Simulation summary

r2SCAN + SOC gives CuNiSe2 (Pc) a Ni orbital magnetic moment (spin quantization axis along b) of 0.047 μB and an orbital moment μL of Ni for spins parallel to [1 0 0.36] of 0.043 μB.
r2SCAN + SOC gives Fe2Sn(PO4)3 (R-3c) an orbital magnetic moment of iron with spins along c of 0.015 μB and a Fe orbital moment for magnetization along the a axis of 0.017 μB.
r2SCAN + SOC predicts that V2Mn3Si (Cmmm) has a Si orbital moment for magnetization along the a axis of -0.002 μB and a Si orbital magnetic moment (spin quantization axis along b) of -0.002 μB.
r2SCAN + SOC gives L10 Ni2FeGa an orbital magnetic moment of iron with spins along c of 0.045 μB, an orbital magnetic moment of gallium with spins along c of -0.003 μB, a Fe orbital moment for magnetization along the a axis of 0.047 μB and a Ga orbital moment for magnetization along the a axis of -0.001 μB.
r2SCAN + SOC gives FePd2Se2 (Ibam) an orbital moment μL of Fe for spins parallel to [1 0.10 0.03] of 0.057 μB, an orbital moment μL of Pd for spins parallel to [1 0.10 0.03] of 0.008 μB, an orbital moment μL of Fe for spins parallel to [−0.31 1 0.28] of 0.041 μB and an orbital moment μL of Pd for spins parallel to [−0.31 1 0.28] of 0.008 μB.
r2SCAN + SOC gives Mg2VPd9 (P4/mmm) an orbital magnetic moment of vanadium with spins along c of 0.019 μB and a V orbital moment for magnetization along the a axis of 0.018 μB.
r2SCAN + SOC gives YMnAu4 (P4/mmm) an orbital magnetic moment of manganese with spins along c of 0.007 μB, an Y orbital moment for magnetization along the a axis of 0.017 μB and a Mn orbital moment for magnetization along the a axis of -0.005 μB.
r2SCAN + SOC gives V12MnGa3 (Pmmm) a Mn orbital moment for magnetization along the a axis of 0.005 μB and an orbital magnetic moment of manganese with spins along c of 0.005 μB.